At the SG4 level, CaMgAu4In2 (R-3m) shows an average DOS within approximately ±0.2 eV of the Fermi level of 0.312 states/eV per atom. According to DFT (r2SCAN), a (101)-oriented slab of Ti₂WSi₂ (about 11 Å thick (on the ordered crystal's own axes)) has an average DOS within approximately ±0.2 eV of the Fermi level of 0.487 states/eV per atom. At the DFT (r2SCAN) level, a (010) film of TaPd6Cu5 (about 12 Å thick ({110} on the underlying tetragonal axes), with Ag for the outermost Cu) shows an average DOS within approximately ±0.2 eV of the Fermi level of 0.299 states/eV per atom. At the PBEsol+SOC level, the (110) surface of TiNbMnRu (P4mm) (6.4 Å film) shows an average DOS within approximately ±0.2 eV of the Fermi level of 0.948 states/eV per atom, a maximum local spin moment of 2.422 Bohr magnetons and a magnitude of the largest atomic orbital magnetic moment of 0.020 Bohr magnetons. At the DFT (LDA) level, a (100) slab of LaAg₂Si₂ (I4/mmm) (4.3 Å film) shows an average DOS within approximately ±0.2 eV of the Fermi level of 0.405 states/eV per atom. According to r2SCAN+SOC, the (110) surface of Hf3MoRu2 (P4/mmm) (9.1 Å film) has an average DOS within approximately ±0.2 eV of the Fermi level of 0.965 states/eV per atom. At the DFT (PBEsol) level, a (100) slab of Hf₃CoGa₃ (C2/m) (9.3 Å film) shows an average DOS within approximately ±0.2 eV of the Fermi level of 0.670 states/eV per atom. According to DFT (r2SCAN), the (100) surface of LaMnFeSi2 (I-4m2) (7.9 Å film) has an average DOS within approximately ±0.2 eV of the Fermi level of 0.457 states/eV per atom, a spin polarisation in the vicinity of the Fermi level of 11.86 % and a maximum local spin moment of 3.530 Bohr magnetons. At the optB88-vdW level, a (112̄0) slab of Zr₂In (P6₃/mmc) (10.0 Å film) shows an average DOS within approximately ±0.2 eV of the Fermi level of 1.253 states/eV per atom. According to DFT (PBEsol), a (101̄0) slab of RuCo₃ (P3̄m1) (6.7 Å film) has an average DOS within approximately ±0.2 eV of the Fermi level of 1.170 states/eV per atom, a spin polarisation in the vicinity of the Fermi level of -38.60 % and a maximum local spin moment of 1.846 Bohr magnetons. According to DFT (PBEsol), the (010) surface of Zr2Ti3Ni2 (C2/m) (9.7 Å film) has an average DOS within approximately ±0.2 eV of the Fermi level of 1.430 states/eV per atom. According to DFT (PBEsol), a (110) slab of PdCrO₄ (I4₁md) (6.7 Å film) has an average DOS within approximately ±0.2 eV of the Fermi level of 0.283 states/eV per atom, a spin polarisation in the vicinity of the Fermi level of 49.18 % and a maximum local spin moment of 1.231 Bohr magnetons. According to DFT (r2SCAN), a (110)-oriented slab of Hf₅In₃ (about 11 Å thick ({100} on the underlying cubic axes)) has an average DOS within approximately ±0.2 eV of the Fermi level of 0.930 states/eV per atom. At the DFT (r2SCAN) level, a (112̄0) slab of NiAgAl₃ (R3m) (4.2 Å film) (remark: doubtful: the cells may differ in a second way, such as a distortion that only some of them made, so their differences needn't come from the stated change) shows an average DOS within approximately ±0.2 eV of the Fermi level of 0.734 states/eV per atom. At the DFT (PBEsol) level, a (001) slab of CeAgSi₂ (Cmcm) (6.2 Å film) shows an average DOS within approximately ±0.2 eV of the Fermi level of 2.115 states/eV per atom, a spin polarisation in the vicinity of the Fermi level of 63.52 % and a maximum local spin moment of 0.797 Bohr magnetons. According to HISS, a (110) slab of FeRhCoGa (F4̄3m) (6.2 Å film) (remark: doubtful: the cells may be in different spin or electronic states, so their differences needn't come from the stated change) has an average DOS within approximately ±0.2 eV of the Fermi level of 0.283 states/eV per atom, a spin polarisation in the vicinity of the Fermi level of 17.06 % and a maximum local spin moment of 3.478 Bohr magnetons. According to BEEF-vdW, a (001) slab of Fe₃Co₂Ni₇ (C2) (12.1 Å film) has an average DOS within approximately ±0.2 eV of the Fermi level of 0.855 states/eV per atom and a maximum local spin moment of 2.856 Bohr magnetons. At the hybrid DFT (HSE06) level, the (111) surface of Sc6Sn2O (Fm-3m) (20.5 Å film) shows an average DOS within approximately ±0.2 eV of the Fermi level of 0.950 states/eV per atom. According to HISS, a (010) slab of ScZr₂Au₆ (C2/m) (15.3 Å film) has an average DOS within approximately ±0.2 eV of the Fermi level of 0.316 states/eV per atom. At the DFT (r2SCAN) level, a (100) slab of Pd₅Ag₇ (C2/m) (19.3 Å film) shows an average DOS within approximately ±0.2 eV of the Fermi level of 0.351 states/eV per atom. According to hybrid DFT (HSE06), the (101) surface of Ni2AuSn (I4/mmm) (4.4 Å film) (remark: doubtful) has an average DOS within approximately ±0.2 eV of the Fermi level of 0.414 states/eV per atom. At the BEEF-vdW level, LaRhGe (I4₁md) shows an average DOS within approximately ±0.2 eV of the Fermi level of 0.611 states/eV per atom. At the DFT (LDA) level, a (001) slab of FeB-type ZrGe (10.7 Å film) shows an average DOS within approximately ±0.2 eV of the Fermi level of 0.515 states/eV per atom. At the HSE03+SOC level, a (001) slab of BaIrIn₂ (Cmcm) (8.1 Å film) shows an average DOS within approximately ±0.2 eV of the Fermi level of 0.551 states/eV per atom.